Simulation summary

VPdPt in Pmmm by mBEEF => density of states within about 0.4 eV of the Fermi level 0.726 states/eV per atom
BaW7O9 in P4/mmm, at the lattice parameters of BaNb7O9 by BEEF-vdW => density of states within about 0.4 eV of the Fermi level 0.609 states/eV per atom
La2Pt8P in Amm2, +2.4% strain applied along the [100] axis by r2SCAN => density of states within about 0.4 eV of the Fermi level 0.442 states/eV per atom, energy relative to the unstrained cell 6.449 meV/atom, uniaxial stress, positive in tension 4.574 GPa
C6H14AgN4O12 in P-1, under biaxial strain of +2% in the (001) plane, other dimensions fixed by HSE06+D3(BJ) (remark: doubtful: the average over energy may be far from the value at the Fermi level itself, and can even change the other way) => density of states within about 0.4 eV of the Fermi level 0.076 states/eV per atom
FeMg5Cd in Ama2 by GAM (remark: not the ground state) => density of states within about 0.4 eV of the Fermi level 0.720 states/eV per atom, spin polarisation near the Fermi level -52.31 %, largest spin moment on one atom 2.688 μB
CrPt12Zn3 in P4/mmm, -0.5% biaxial strain in the (001) plane by PBEsol => density of states within about 0.4 eV of the Fermi level 0.806 states/eV per atom, spin polarisation near the Fermi level 16.46 %, largest spin moment on one atom 2.168 μB, energy relative to the unstrained cell 0.659 meV/atom, mean in-plane stress, positive in tension -1.569 GPa
Cr8N in P42/mnm by HISS => density of states within about 0.4 eV of the Fermi level 0.483 states/eV per atom
MnGeSe4 in P2/m, opposite spins on successive (100) layers by v2-sregTM => density of states within about 0.4 eV of the Fermi level 0.329 states/eV per atom, largest spin moment on one atom 2.828 μB
ordered Zr2Al0.5In0.5 in Cm by LDA => density of states within about 0.4 eV of the Fermi level 0.992 states/eV per atom
Ir3CuAl4 in I4/mmm, I4/mmm order with 50% unlike pairs by r2SCAN => density of states within about 0.4 eV of the Fermi level 0.240 states/eV per atom, energy relative to the P4/mmm order -1.753 meV/atom
RuGe2 in Cmce by vdW-DF2 => density of states within about 0.4 eV of the Fermi level 0.601 states/eV per atom
Ga5Sb2AsTe3 in Pmm2 by PBEsol => density of states within about 0.4 eV of the Fermi level 0.068 states/eV per atom, shear modulus (Hill average) 23.34 GPa, Young's modulus (Hill average) 58.24 GPa, Poisson's ratio (Hill average) 0.248, longitudinal speed of sound in a polycrystal 3.543 km/s, transverse speed of sound in a polycrystal 2.052 km/s
W2VSnSe8 in P3m1, at the lattice parameters of W2VSnS8 by rev-vdW-DF2 => density of states within about 0.4 eV of the Fermi level 0.463 states/eV per atom
Cu3SbS4 in P-43m, P-42m order by r2SCAN (remark: doubtful: a label or description may not fit the structure that was computed) => density of states within about 0.4 eV of the Fermi level 0.296 states/eV per atom, energy relative to the P-43m order -0.003 meV/atom
Te3As4 in R-3m by r²SCAN+D3(BJ) (remark: doubtful: the k-mesh, or the interpolation on it, may be too coarse) => density of states within about 0.4 eV of the Fermi level 0.195 states/eV per atom
Nb3Ru5Ni4 in Pmmm, under biaxial strain of -3% in the (100) plane, other dimensions fixed by MS-B86bl => density of states within about 0.4 eV of the Fermi level 0.707 states/eV per atom